BaCa2PBi (space group P4mm) was studied in HSE06, where its mean electron effective mass equals 0.21 m_e.
LaCsTe2 (space group R3m) was studied in LDA, where its mean electron effective mass equals 0.66 m_e.
TeSe3O8 (space group C2) was studied in r2SCAN+D3(BJ)-ATM (remark: doubtful), where its mean electron effective mass equals 1.97 m_e.
NbTaCa2O7 (space group Cm) was studied in r2SCAN (remark: doubtful), where its mean electron effective mass equals 2.87 m_e.
Within LDA, Tl2AsPF8 (space group C2) is found to have a mean electron effective mass of 1.62 m_e.
Within MGGAC, Cd2YAsO6 (space group R3) is found to have a mean electron effective mass of 0.31 m_e.
ordered YAl0.5In0.5I4 (space group P-1) was studied in r2SCAN+rVV10 (remark: doubtful), where its mean electron effective mass equals 0.90 m_e.
Within PBEsol, Rb2As2Cl3F5 (space group P1) (remark: doubtful) is found to have a mean electron effective mass of 2.18 m_e.
TiGeO4 (space group I-4m2) (under biaxial strain of +2.4% in the (001) plane) was studied in r2SCAN (remark: doubtful), where its mean electron effective mass equals 1.10 m_e.
Within mTASK, MgCaCs2P2 (space group P-4m2) is found to have a mean electron effective mass of 0.44 m_e.
Within r2SCAN, KH2SI (space group Pmma) is found to have a mean electron effective mass of 0.42 m_e.
Hg2CdTe3 (space group Cmc21) was studied in HLE17 (remark: doubtful: the gap is so narrow that the bands may be inverted), where its mean electron effective mass equals 0.03 m_e.
Within LDA, YTeI (space group P4/nmm) is found to have a mean electron effective mass of 0.46 m_e.
Pb3ZnS3Te (space group Pm) was studied in PBEsol, where its mean electron effective mass equals 0.61 m_e.
Within vdW-DF-cx, CdCaO2 (space group R-3m) is found to have a mean electron effective mass of 0.28 m_e.
GaBP2 (space group P-4m2) was studied in PBEsol (remark: doubtful: the gap is so narrow that the bands may be inverted), where its mean electron effective mass equals 0.25 m_e.
In2Ga4AlP7 (space group Imm2) was studied in r2SCAN+D3(BJ)-ATM, where its mean electron effective mass equals 0.34 m_e.
IrTaSi (space group F-43m) was studied in HSE06, where its mean electron effective mass equals 0.27 m_e.
Within PBEsol, calcium fluoroberyllate (CaBeF4) (space group I41/a) is found to have a mean electron effective mass of 0.56 m_e.
Within r2SCAN, AgHI2 (space group I4/mcm) is found to have a mean electron effective mass of 0.19 m_e.
NaK5O2Po (space group P4/mmm) was studied in LDA, where its mean electron effective mass equals 0.31 m_e.
Within MGGAC, Sc3In3BN7 (space group R3m) is found to have a mean electron effective mass of 0.41 m_e.
AlTlCl2F4 (space group C2/m) was studied in r2SCAN, where its mean electron effective mass equals 0.82 m_e.
Within PBEsol, YLiOSe (space group R3m) is found to have a mean electron effective mass of 0.45 m_e.